Relaxed structures from a DFT study of interstitial O near the interface of amorphous ZrO2 on amorphous Al2O3

They can include metastable forms and reference structures, such as a clean host or a free molecule. Learned potentials proposed many of the starting structures, and made any amorphous part.

A periodic cell (Al52O159Zr40, charge -1, net moment 1 μB), relaxed in HSE06:
251
Lattice="11 0 0 0 11 0 0 0 23.5601" pbc="T T T"
O 0.726 4.502 0.097
Zr 0.015 6.519 0.205
O 9.646 3.076 0.347
Zr 1.106 9.458 0.316
O 7.03 7.256 0.412
O 2.303 0.11 0.481
Zr 4.628 2.204 0.479
O 3.881 5.337 0.491
Zr 8.136 1.884 0.941
O 9.869 8.135 1.018
Zr 7.941 8.889 1.021
Zr 4.391 9.984 1.052
O 8.481 10.968 1.393
O 7.364 4.973 1.53
O 1.338 7.635 1.453
O 4.309 7.695 1.465
O 0.837 1.89 1.595
O 6.205 9.743 1.756
O 4.214 0.991 2
Zr 5.368 5.666 1.963
O 10.152 5.674 2.047
O 4.941 3.596 2.08
Zr 10.881 3.713 2.07
O 0.54 9.958 2.221
O 6.763 1.523 2.558
O 3.122 9.773 2.634
Zr 1.98 0.57 2.74
O 9.062 3.055 2.822
Zr 10.62 8.171 2.938
O 1.559 4.207 2.992
O 8.456 8.966 3.08
Zr 2.965 7.83 3.251
Zr 8.326 5.275 3.361
O 3.899 6.04 3.395
O 6.698 6.652 3.356
Zr 7.357 10.756 3.368
Zr 5.123 2.299 3.673
O 1.193 7.031 3.917
O 3.22 1.563 4.12
O 6.931 3.934 4.201
O 8.924 0.642 4.301
O 9.44 6.976 4.311
O 0.925 0.7 4.46
O 9.735 4.129 4.475
Zr 2.616 4.777 4.502
O 6.098 9.608 4.487
O 4.394 3.852 4.764
O 10.988 9.038 4.804
Zr 7.505 7.92 4.867
Zr 8.378 2.526 5.004
O 3.471 8.367 5.09
O 6.404 1.544 5.221
O 1.692 3.319 5.635
Zr 10.339 10.794 5.561
O 7.54 6.006 5.74
Zr 0.175 7.154 5.758
O 8.588 9.45 5.762
Zr 2.287 1.357 5.979
Zr 5.886 4.704 6.011
O 1.747 5.835 6.072
Zr 4.789 9.419 6.158
O 4.136 0.383 6.296
O 10.011 1.868 6.293
O 10.287 5.539 6.612
O 4.295 5.915 6.57
O 6.454 8.288 6.61
O 7.777 3.529 6.686
O 1.271 10.827 6.782
O 4.922 3.225 7.214
Zr 0.734 4.135 7.237
Zr 5.774 1.352 7.432
O 1.06 8.03 7.362
O 7.777 0.739 7.641
Zr 8.473 5.33 7.592
O 9.933 10.405 7.615
Zr 2.944 6.84 7.657
Zr 7.85 9.491 7.669
O 1.62 2.334 7.919
O 3.73 8.713 7.947
O 5.818 10.293 7.948
O 6.447 5.255 8.022
O 8.834 7.541 7.986
Zr 9.517 1.559 8.257
O 10.031 3.693 8.401
Zr 0.738 9.806 8.443
O 1.634 5.409 8.513
O 3.973 0.959 8.897
Zr 5.108 4.184 9.027
O 6.158 2.369 9.241
O 0.017 0.721 9.515
O 4.114 6.034 9.462
Zr 4.314 10.018 9.527
O 8.636 5.547 9.616
O 8.442 9.508 9.663
Zr 2.267 1.744 9.77
O 3.231 3.615 9.8
O 2.186 10.372 9.813
Zr 9.395 7.493 9.984
O 0.063 8.677 10.038
O 8.958 2.167 10.126
O 5.793 8.497 10.167
O 2.296 7.382 10.299
Zr 2.169 5.324 10.482
Zr 9.63 4.05 10.616
O 0.824 3.757 10.66
O 5.771 10.95 10.736
Zr 5.611 1.894 11.128
O 5.629 4.041 11.067
O 10.621 6.087 11.119
Zr 4.495 7.267 11.089
Zr 7.253 9.674 11.246
Zr 10.184 0.84 11.445
O 3.699 1.607 11.465
Zr 1.564 8.933 11.548
O 3.67 9.091 11.457
O 8.379 7.878 11.639
O 1.286 1.441 11.741
O 8.205 0.384 11.971
O 8.271 4.465 12.162
O 3.254 5.912 12.211
O 6.159 6.56 12.226
O 10.182 2.71 12.26
Al 6.55 4.831 12.277
O 10.952 10.104 12.294
Al 0.878 3.175 12.366
Al 2.725 1.224 12.913
Al 10.779 6.283 12.875
O 6.459 2.129 12.953
O 1.147 7.457 13.028
O 0.665 4.777 13.236
Al 7.521 7.365 13.153
O 6.937 9.119 13.217
O 2.11 10.477 13.405
Al 8.115 1.367 13.53
O 2.206 2.897 13.545
O 9.107 6.342 13.707
O 4.232 0.659 13.847
Al 2.751 6.599 13.809
O 9.813 0.744 13.876
O 6.633 4.645 14.044
Al 8.42 4.575 14.124
Al 0.313 10.677 14.056
O 3.556 8.199 14.156
Al 5.614 1.548 14.412
Al 3.569 10.024 14.435
O 8.659 2.844 14.461
O 7.024 0.496 14.738
O 4.383 5.883 14.674
Al 1.515 4.076 14.841
O 6.771 7.318 14.929
Al 6.852 9.73 14.868
O 0.85 1.195 15.079
Al 10.223 2.122 15.095
Al 4.91 7.549 15.193
Al 5.417 4.642 15.3
O 1.947 5.823 15.255
O 10.814 9.651 15.414
O 10.832 3.829 15.514
O 5.181 9.513 15.456
O 5.223 2.847 15.555
O 8.227 9.188 15.835
O 8.429 5.224 15.968
O 3.04 10.771 15.964
Al 8.211 7.311 16.075
Al 2.181 1.322 16.218
O 2.382 3.176 16.165
O 9.98 7.091 16.392
O 9.632 1.23 16.509
Al 9.326 10.43 16.546
Al 10.228 5.186 16.615
Al 0.047 8.467 16.702
O 4.335 7.392 16.857
Al 2.221 6.241 16.991
O 5.853 4.91 17.051
Al 4.353 10.29 17.162
Al 5.491 2.417 17.313
O 5.265 0.748 17.41
O 1.615 7.917 17.355
O 7.232 2.859 17.538
Al 7.632 4.669 17.501
O 0.683 5.519 17.565
O 7.375 7.171 17.671
Al 8.499 1.667 17.751
O 10.342 9.71 17.833
O 8.011 10.991 17.8
O 2.445 1.525 17.927
Al 2.528 3.368 17.954
Al 5.635 7.636 17.988
O 9.548 4.361 18.096
O 3.163 5.179 18.054
O 5.561 9.361 18.204
O 2.992 10.047 18.403
O 4.376 3.165 18.535
Al 4.868 4.982 18.603
Al 2.123 8.65 18.891
Al 6.909 10.241 18.905
O 1.149 3.548 19.124
Al 0.123 5.054 19.237
O 7.601 5.132 19.244
O 9.115 2.05 19.323
O 5.301 6.584 19.327
Al 2.679 0.493 19.428
Al 8.039 6.967 19.431
Al 10.667 10.374 19.452
O 0.857 0.609 19.742
O 9.766 6.833 19.658
O 7.711 8.861 19.681
Al 8.775 3.829 19.752
O 0.66 8.972 19.853
O 3.016 7.91 20.198
O 6.68 0.427 20.276
O 1.109 6.206 20.251
O 2.753 1.999 20.429
Al 0.999 2.291 20.351
O 5.289 4.426 20.394
Al 3.956 3.223 20.6
Al 0.008 7.541 20.641
O 9.431 10.812 20.605
Al 8.24 1.291 20.736
O 10.22 4.232 20.703
O 3.724 10.638 20.766
O 7.779 3.034 21.007
Al 5.767 6.044 21.089
Al 2.684 6.301 21.052
O 7.277 6.975 21.122
O 2.955 4.524 21.375
Al 7.245 8.702 21.377
Al 3.962 8.896 21.359
Al 5.258 0.284 21.455
O 5.04 2.226 21.621
O 5.656 9.368 21.643
Al 6.373 3.419 21.884
O 4.386 6.925 21.881
O 0.477 2.409 22.044
O 0.106 8.047 22.345
Al 9.448 10.69 22.37
O 8.415 1.076 22.523
Al 10.359 3.862 22.48
O 6.428 5.055 22.493
O 8.351 9.326 22.589
O 2.04 6.385 22.777
O 9.403 5.525 22.907
O 0.029 10.939 23.041
Al 2.509 4.526 23.148
O 3.17 8.867 23.054
O 5.062 0.325 23.235
Al 1.261 1.512 23.438
O 2.776 2.755 23.45
Al 7.725 5.713 23.486
Al 3.557 7.063 23.519
O 6.554 2.701 23.553

A periodic cell (Al52O159Zr40, charge -2), relaxed in HSE06:
251
Lattice="11 0 0 0 11 0 0 0 23.5601" pbc="T T T"
O 6.566 2.72 -0.002
O 0.726 4.511 0.049
O 9.619 3.088 0.325
Zr 10.974 6.47 0.26
Zr 1.112 9.471 0.252
O 2.299 0.121 0.421
O 6.874 7.195 0.44
Zr 4.666 2.218 0.513
O 3.906 5.362 0.493
Zr 8.148 1.826 0.939
O 9.688 7.96 1.111
Zr 7.843 8.835 1.064
Zr 4.343 10.005 1.062
O 8.393 10.872 1.365
O 1.226 7.695 1.45
O 4.247 7.734 1.482
O 0.853 1.893 1.574
O 7.386 4.993 1.578
O 6.117 9.696 1.817
O 4.109 1.004 1.997
O 10.088 5.538 2.016
Zr 5.406 5.709 1.965
O 4.941 3.62 2.083
O 0.464 10.028 2.148
Zr 10.701 3.582 2.197
O 6.609 1.463 2.455
O 3.043 9.785 2.641
Zr 1.956 0.605 2.733
O 9.075 2.448 2.677
Zr 10.624 8.296 2.912
O 1.494 4.145 2.997
O 8.411 9.016 3.122
Zr 2.968 7.847 3.287
Zr 8.378 5.389 3.408
O 3.87 6.05 3.375
O 6.66 6.73 3.373
Zr 7.32 10.798 3.354
Zr 5.106 2.307 3.674
O 1.177 7.076 3.876
O 3.206 1.597 4.137
O 7.003 3.96 4.151
O 9.727 4.124 4.255
O 9.464 7.047 4.293
O 8.845 0.58 4.435
Zr 2.592 4.747 4.426
O 0.912 0.727 4.465
O 6.11 9.668 4.544
O 4.423 3.897 4.739
O 0.037 9.097 4.793
Zr 8.516 2.594 4.892
Zr 7.499 7.973 4.888
O 3.49 8.358 5.135
O 6.381 1.603 5.195
O 1.702 3.334 5.645
Zr 10.339 10.804 5.592
O 7.577 6.039 5.714
Zr 0.188 7.186 5.719
O 8.666 9.371 5.84
Zr 2.283 1.38 5.986
Zr 5.953 4.679 5.962
O 1.77 5.858 6.013
Zr 4.797 9.451 6.192
O 4.141 0.413 6.317
O 10.076 1.914 6.286
O 7.817 3.566 6.628
O 10.317 5.608 6.645
O 4.353 5.912 6.606
O 6.453 8.315 6.642
O 1.293 10.843 6.799
O 4.944 3.244 7.185
Zr 0.746 4.173 7.215
O 1.067 8.055 7.337
Zr 5.817 1.387 7.378
O 7.808 0.756 7.621
Zr 8.501 5.34 7.586
Zr 2.981 6.85 7.59
O 9.956 10.44 7.648
Zr 7.863 9.502 7.701
O 1.631 2.369 7.928
O 6.486 5.266 7.996
O 8.809 7.557 8.038
O 3.737 8.736 7.964
O 5.829 10.336 7.963
Zr 9.541 1.589 8.239
O 10.046 3.726 8.396
Zr 0.761 9.804 8.442
O 1.678 5.435 8.484
O 3.981 0.991 8.942
Zr 5.124 4.225 8.981
O 6.172 2.401 9.205
O 0.046 0.761 9.518
O 4.129 6.065 9.465
Zr 4.323 10.047 9.537
O 8.639 5.551 9.622
O 8.457 9.539 9.69
Zr 2.26 1.762 9.774
O 3.26 3.629 9.791
O 2.192 10.38 9.825
Zr 9.397 7.503 10.003
O 0.073 8.683 10.041
O 8.97 2.183 10.111
O 5.798 8.52 10.177
O 2.301 7.392 10.348
Zr 2.203 5.33 10.459
Zr 9.636 4.066 10.612
O 0.847 3.775 10.666
O 5.774 10.976 10.759
O 5.646 4.073 11.033
Zr 5.575 1.932 11.077
O 10.612 6.095 11.132
Zr 4.491 7.289 11.096
Zr 7.254 9.695 11.258
Zr 10.191 0.851 11.431
O 3.678 1.639 11.487
O 3.678 9.117 11.471
Zr 1.57 8.944 11.557
O 8.375 7.893 11.653
O 1.274 1.449 11.758
O 8.22 0.394 11.969
O 8.275 4.479 12.162
O 3.258 5.903 12.215
O 6.156 6.574 12.23
O 10.179 2.723 12.252
Al 6.553 4.846 12.261
O 10.944 10.11 12.294
Al 0.874 3.19 12.372
Al 2.711 1.233 12.925
O 6.443 2.13 12.914
Al 10.777 6.29 12.885
O 1.145 7.461 13.045
Al 7.514 7.377 13.16
O 6.931 9.129 13.227
O 0.645 4.78 13.258
O 2.099 10.477 13.407
Al 8.109 1.381 13.512
O 2.196 2.907 13.557
O 9.101 6.354 13.716
Al 2.745 6.594 13.809
O 4.211 0.665 13.862
O 9.806 0.753 13.879
O 6.628 4.649 14.031
Al 8.415 4.583 14.116
Al 0.3 10.679 14.053
O 3.552 8.198 14.153
Al 5.605 1.561 14.38
Al 3.559 10.023 14.436
O 8.653 2.852 14.453
O 7.014 0.512 14.721
O 4.377 5.885 14.675
Al 1.506 4.073 14.853
O 6.764 7.312 14.93
Al 6.844 9.75 14.871
O 0.844 1.192 15.081
Al 10.213 2.122 15.096
Al 4.906 7.551 15.191
Al 5.418 4.648 15.293
O 1.942 5.819 15.264
O 10.804 9.65 15.414
O 5.226 2.854 15.534
O 10.826 3.821 15.53
O 5.174 9.516 15.451
O 8.218 9.191 15.833
O 8.424 5.222 15.967
O 3.018 10.75 15.97
Al 8.204 7.308 16.072
Al 2.173 1.311 16.223
O 2.376 3.166 16.172
O 9.974 7.091 16.392
O 9.622 1.224 16.506
Al 9.322 10.426 16.548
Al 10.217 5.18 16.623
Al 0.042 8.465 16.702
O 4.333 7.401 16.854
O 5.853 4.914 17.042
Al 2.205 6.235 17
Al 4.339 10.279 17.162
Al 5.485 2.409 17.29
O 5.248 0.741 17.378
O 1.607 7.915 17.36
O 7.226 2.848 17.531
Al 7.625 4.659 17.499
O 0.665 5.526 17.579
O 7.374 7.167 17.669
Al 8.492 1.658 17.752
O 10.344 9.708 17.835
O 8.001 10.981 17.797
O 2.433 1.512 17.931
Al 2.534 3.356 17.961
Al 5.633 7.632 17.986
O 9.534 4.345 18.092
O 3.151 5.179 18.055
O 5.554 9.358 18.203
O 2.981 10.039 18.414
O 4.374 3.161 18.493
Al 4.858 4.971 18.597
Al 2.104 8.644 18.903
Al 6.905 10.229 18.91
O 1.145 3.546 19.122
O 7.594 5.118 19.243
O 9.128 2.026 19.319
Al 0.118 5.054 19.255
O 5.3 6.576 19.318
Al 2.676 0.491 19.436
Al 8.03 6.95 19.433
Al 10.662 10.36 19.464
O 9.758 6.816 19.666
O 7.699 8.844 19.677
O 0.852 0.599 19.753
Al 8.772 3.81 19.751
O 0.643 8.952 19.874
O 3.007 7.909 20.201
O 6.67 0.42 20.267
O 1.096 6.204 20.279
O 2.749 2.01 20.421
Al 0.988 2.288 20.351
O 5.259 4.42 20.377
O 9.404 10.76 20.598
Al 8.242 1.265 20.729
Al 3.938 3.233 20.653
O 10.216 4.21 20.702
Al 10.98 7.527 20.68
O 3.722 10.649 20.77
O 7.762 3.005 20.978
Al 5.76 6.026 21.084
Al 2.672 6.311 21.08
O 7.263 6.962 21.115
Al 3.962 8.9 21.349
O 2.943 4.538 21.399
Al 7.227 8.682 21.373
Al 5.261 0.286 21.47
O 5.04 2.222 21.632
O 5.651 9.372 21.625
Al 6.391 3.394 21.901
O 4.391 6.93 21.871
O 0.489 2.396 22.045
O 0.055 8.034 22.384
Al 9.404 10.625 22.372
O 8.409 1.037 22.498
Al 10.37 3.864 22.494
O 6.435 5.037 22.474
O 8.307 9.264 22.621
O 2.051 6.422 22.806
O 9.371 5.537 22.889
O 3.178 8.879 23.035
O 10.989 10.883 23.007
Al 2.508 4.553 23.179
O 5.089 0.321 23.256
Al 1.321 1.574 23.438
O 2.814 2.78 23.45
Al 7.707 5.698 23.51
Al 3.584 7.075 23.515

A periodic cell (Al52O159Zr40, charge -2), relaxed in HSE06:
251
Lattice="11 0 0 0 11 0 0 0 23.5601" pbc="T T T"
Zr 0.002 6.532 0.273
Zr 1.099 9.409 0.31
O 2.348 0.098 0.523
Zr 4.545 2.183 0.468
O 3.913 5.253 0.478
O 6.704 6.761 0.615
Zr 8.152 2.281 0.937
Zr 8.066 8.177 0.923
O 10.16 8.576 0.965
Zr 4.58 9.867 0.971
O 8.68 0.235 1.248
O 4.349 7.647 1.441
O 1.413 7.558 1.483
O 6.484 9.548 1.47
O 7.391 4.601 1.604
O 0.901 1.803 1.757
Zr 5.46 5.618 1.926
O 4.332 0.952 2.021
O 4.914 3.541 2.107
O 9.95 6.243 2.139
O 9.481 3.149 2.246
O 0.864 9.842 2.386
O 6.868 1.571 2.596
O 3.432 9.733 2.619
Zr 2.158 0.418 2.683
Zr 10.649 8.124 2.95
O 8.58 8.831 2.942
Zr 7.556 10.701 2.967
O 1.457 4.253 3.064
Zr 2.985 7.832 3.151
Zr 8.546 5.081 3.273
O 6.925 6.539 3.306
Zr 0.137 2.862 3.412
O 3.938 6.056 3.382
Zr 5.14 2.281 3.668
O 1.275 6.984 3.987
O 3.232 1.491 4.139
O 8.886 0.674 4.288
O 0.779 0.988 4.321
O 6.97 3.87 4.267
O 6.254 9.688 4.322
Zr 2.627 4.897 4.499
O 9.505 6.979 4.518
O 9.636 3.858 4.559
O 4.323 3.834 4.788
Zr 7.572 7.893 4.799
O 0.046 9.07 4.819
O 3.539 8.428 5.007
Zr 8.202 2.462 5.268
O 6.237 1.678 5.416
O 1.456 3.329 5.479
Zr 10.293 10.785 5.543
O 7.438 6.05 5.849
Zr 0.196 7.173 5.777
O 8.65 9.435 5.762
Zr 2.268 1.413 5.986
Zr 5.834 4.701 6.045
Zr 4.846 9.487 6.008
O 1.744 5.8 6.137
O 4.071 0.395 6.346
O 10.017 1.852 6.344
O 4.275 5.959 6.517
O 6.464 8.371 6.51
O 1.23 10.871 6.669
O 10.289 5.624 6.768
O 7.724 3.567 6.861
Zr 0.695 4.163 7.247
O 4.838 3.28 7.293
O 1.102 8.072 7.385
O 7.768 0.801 7.545
Zr 5.706 1.386 7.48
Zr 8.405 5.433 7.604
Zr 7.841 9.524 7.638
O 9.933 10.427 7.634
Zr 2.965 6.865 7.679
O 1.732 2.392 7.855
O 3.761 8.729 7.904
O 5.828 10.32 7.943
O 8.749 7.594 8.029
O 6.375 5.313 8.091
Zr 9.507 1.56 8.284
Zr 0.757 9.838 8.415
O 10.083 3.65 8.452
O 1.627 5.426 8.542
O 3.981 0.987 8.936
Zr 5.089 4.212 9.089
O 6.157 2.4 9.283
O 0.056 0.781 9.51
O 4.08 6.067 9.48
Zr 4.32 10.01 9.485
O 8.652 5.575 9.629
O 8.421 9.569 9.663
Zr 2.27 1.775 9.787
O 2.195 10.386 9.781
O 3.196 3.64 9.865
Zr 9.394 7.533 9.988
O 0.053 8.738 10.009
O 8.94 2.162 10.155
O 5.776 8.502 10.175
O 2.271 7.418 10.325
Zr 2.112 5.356 10.502
Zr 9.619 4.05 10.617
O 0.794 3.763 10.677
O 5.756 10.957 10.736
O 5.586 4.044 11.125
O 10.643 6.118 11.118
Zr 4.467 7.29 11.116
Zr 5.586 1.893 11.15
Zr 7.238 9.692 11.245
Zr 10.174 0.85 11.459
O 3.669 1.603 11.481
O 3.658 9.119 11.462
O 8.378 7.895 11.637
Zr 1.555 8.958 11.554
O 1.269 1.445 11.756
O 8.192 0.393 11.982
O 8.253 4.473 12.169
O 3.236 5.932 12.226
O 6.151 6.578 12.238
O 10.168 2.714 12.279
Al 6.533 4.848 12.299
O 10.929 10.106 12.309
Al 0.863 3.182 12.379
Al 2.7 1.224 12.934
Al 10.771 6.298 12.882
O 6.435 2.118 12.973
O 1.133 7.477 13.042
O 0.655 4.79 13.238
Al 7.52 7.381 13.158
O 6.949 9.132 13.226
O 2.089 10.469 13.413
Al 8.09 1.362 13.543
O 2.189 2.905 13.557
O 9.097 6.35 13.706
Al 2.732 6.601 13.827
O 4.207 0.664 13.863
O 9.788 0.739 13.888
O 6.614 4.65 14.059
Al 8.401 4.576 14.137
Al 0.284 10.666 14.082
O 3.55 8.197 14.154
Al 5.595 1.54 14.437
Al 3.555 10.021 14.445
O 8.635 2.842 14.467
O 4.366 5.88 14.689
O 7.008 0.492 14.753
Al 1.491 4.071 14.855
O 6.764 7.334 14.933
Al 6.844 9.728 14.884
O 0.833 1.192 15.066
Al 10.198 2.119 15.1
Al 4.9 7.55 15.199
Al 5.398 4.634 15.319
O 1.919 5.816 15.269
O 10.798 3.832 15.504
O 5.166 9.52 15.452
O 10.795 9.666 15.471
O 5.222 2.841 15.578
O 8.208 9.202 15.876
O 8.39 5.226 15.974
O 3.017 10.758 15.972
Al 8.19 7.323 16.097
Al 2.144 1.298 16.232
O 2.335 3.155 16.182
O 9.952 7.089 16.412
O 9.634 1.245 16.53
Al 10.171 5.164 16.624
Al 9.303 10.448 16.608
Al 10.996 8.477 16.77
O 4.339 7.416 16.857
Al 2.137 6.216 17.014
O 5.823 4.892 17.069
Al 4.337 10.271 17.175
Al 5.485 2.408 17.345
O 5.23 0.741 17.414
O 1.571 7.894 17.38
Al 7.598 4.683 17.535
O 7.228 2.854 17.619
O 0.615 5.486 17.584
O 7.365 7.159 17.686
O 7.992 0.044 17.819
Al 8.553 1.703 17.817
O 2.36 1.491 17.941
O 10.283 9.705 17.909
Al 2.46 3.334 17.978
Al 5.627 7.632 17.999
O 9.47 4.306 18.078
O 3.098 5.163 18.052
O 5.571 9.36 18.213
O 2.975 10.016 18.399
O 4.306 3.141 18.51
Al 4.799 4.971 18.603
Al 2.095 8.632 18.914
Al 6.916 10.249 18.911
O 1.065 3.514 19.155
Al 0.077 5.058 19.272
O 7.588 5.16 19.282
O 5.263 6.567 19.303
Al 2.631 0.448 19.44
O 9.267 1.987 19.382
Al 8.054 6.989 19.455
O 7.787 8.896 19.648
Al 10.562 10.316 19.61
Al 8.707 3.781 19.747
O 9.785 6.807 19.672
O 0.819 0.521 19.777
O 0.636 8.932 19.87
O 3.002 7.886 20.204
O 6.713 0.349 20.337
Al 0.925 2.199 20.343
O 5.204 4.415 20.349
O 1.116 6.17 20.261
O 2.684 1.97 20.418
Al 3.889 3.199 20.584
O 10.113 4.297 20.703
Al 0.031 7.506 20.68
Al 8.325 1.203 20.801
O 7.595 2.877 20.769
O 3.701 10.608 20.753
O 9.402 10.728 20.855
Al 5.807 6.019 21.043
Al 2.696 6.271 21.069
O 7.228 7.074 21.08
Al 5.233 0.265 21.437
O 2.906 4.482 21.375
Al 7.281 8.803 21.351
Al 3.966 8.861 21.353
O 4.966 2.176 21.565
O 5.644 9.358 21.637
Al 6.33 3.34 21.804
O 4.415 6.878 21.85
O 0.395 2.303 22.065
O 6.534 4.979 22.329
Al 10.386 3.743 22.357
O 0.239 8.017 22.358
O 8.522 1.315 22.587
O 2.106 6.374 22.799
O 8.205 9.312 22.776
Al 9.253 10.788 23.012
Al 2.425 4.528 23.135
O 3.233 8.84 23.057
O 5.053 0.32 23.215
O 8.891 3.843 23.222
O 0.013 10.979 23.237
O 9.059 6.546 23.269
O 0.561 4.594 23.366
Al 1.224 1.477 23.549
O 6.403 2.711 23.514
O 2.657 2.757 23.494
Al 7.804 5.316 23.509
Al 3.634 6.991 23.498
